RPBE on rescaled r2SCAN geometries run on Mo (#229), substitutional Cu-Cl pair (both on Mo sites), separated by 4.12 Å, their lattice sites by 4.46 Å, 3 host atoms adjacent to both, 108-site supercell (remark: the same calculation in r2SCAN missed its lab check on indium's pairs in Cu and Ag) finished: E_b (positive if bound) = 0.038 eV